Calculated properties

With PET-OMat-S (machine-learned potential), we obtain for LaMn2Si2 (I4/mmm) a wavenumber of the lowest-lying optical phonon at the Brillouin zone centre (negative if imaginary) of 145.8 1/cm.
Calculations on Mg2SiGeAs4 (I-4) with LDA yield a polycrystalline longitudinal elastic wave velocity v$_l$ of 4.982 km s⁻¹, a shear sound speed (polycrystalline) of 2.616 km s⁻¹ and a Debye temperature (elastic) of 304.9 K.
Calculations on orthorhombic Ni$_5$Hf (Cmmm) with r2SCAN yield a wavenumber of the lowest-lying optical phonon at the Brillouin zone centre (negative if imaginary) of 128.8 1/cm.
Calculations on cubic Zn$_4$OS$_3$ (P-43m) with OFR2 yield an average volume per atom of 17.2 A^3/atom.
With r2SCAN+D3(BJ), we obtain for Li3Pb (Fm-3m) (at 3 GPa) a mean density of states in a window of roughly ±0.2 eV centred on E$_F$ of 0.277 states/eV per atom and an average v$_F$ of 9.323 10⁵ m/s.
With PET-OMat-S (machine-learned potential), we obtain for RhCu2Al (F-43m) a wavenumber of the lowest-lying optical phonon at the Brillouin zone centre (negative if imaginary) of 154.4 1/cm.
With r2SCAN, we obtain for D022 Al$_3$Ta (+0.75% shear strain between [100] and [001]) a mean density of states in a window of roughly ±0.2 eV centred on E$_F$ of 0.150 states/eV per atom, an average v$_F$ of 3.375 10⁵ m/s, a strain energy of 0.321 meV atom⁻¹ and a shearing stress (τ) of 0.876 GPa.
With r2SCAN, we obtain for monoclinic Al$_2$Li$_2$SSe$_3$ (C2) an average volume per atom of 22.3 A^3/atom.
With SG4, we obtain for hexagonal PdLaTe (P-6m2) a basal-plane ρλ of 26.87 10⁻¹⁶ Ω m² and a c-axis resistivity scaling figure of merit (ρ$_{0λ}$) of 8.999 10⁻¹⁶ Ω m².
Calculations on tetragonal Ga$_2$Cu$_4$Y (I4/mmm) with r2SCAN yield a calculated energy gap of 0.00 eV.
Calculations on tetragonal PdPtSi (P4/nmm) with optB86b-vdW yield an average volume per atom of 14.7 A^3/atom.
With PBEsol, we obtain for Ra2ZrSnO6 (Fm-3m) (-1% biaxial strain in the (001) plane) a strain energy of 2.959 meV atom⁻¹ and an average in-plane stress (tensile positive) of -3.287 GPa.